Calculated properties

We ran rigid-ion Morse (force field) on ordered Mg2Sn0.5Ge0.5O4 (space group F-43m, #216) and found that its average volume per atom is 11.0 Å^3/atom.
We ran HISS+SOC on Ta4AlW5 (space group P4/mmm, #123) and found that its average volume per atom is 16.5 Å^3/atom.